Simulation summary

formula	space group	case	theory	remark	surface energy [J/m2]
Ir1 Si2 Ti1(010) surface	No. 26	9.3 Å thick layer	optB88-vdW	doubtful: it includes the strain energy of another functional's geometry	1.69